When AlIn4Sb3P2 (space group Cm) is calculated with BEEF-vdW, the alloy formation enthalpy from the Imm2 parent compounds In4AlSb5 and In4AlP5 is 37.38 meV/atom.